First-principles data

r2SCAN+U+rVV10 predicts that MnLiI$_{4}$ (space group P2/m) has a sizes of spin moments (with spin-orbit coupling, Mn) of 4.40 μB and a net spin moment (with spin-orbit coupling) of 4.24 μB per formula unit.
DFT (r2SCAN) gives Mn$_{7}$BiO$_{12}$ (space group Im-3) a sizes of spin moments (with spin-orbit coupling, Mn) of 3.40 μB and a net spin moment (with spin-orbit coupling) of 27.98 μB per formula unit.
r2SCAN+rVV10 gives NbTa$_{2}$Se$_{2}$S$_{4}$ (space group Cm) a sizes of spin moments (with spin-orbit coupling, Nb) of 0.51 μB.
r2SCAN+rVV10 predicts that TcTl$_{3}$F$_{7}$ (space group Cm) has a sizes of spin moments (with spin-orbit coupling, Tc) of 1.70 μB.